First-principles data

- slab model of the monoclinic ZrO2 (-111) surface (P21/c, free-standing, 6 cation layers), with 2 H2O taken up on each face, doped with 1 La for Zr and 1 interstitial H per 44 Å² cell, dopants in the middle layers: PBEsol on r²SCAN+rVV10 geometries (remark: not checked against measurements; sensitive to the arrangement of H) abs. change in face-to-face E_vac offset (doped vs. undoped) 0.32 eV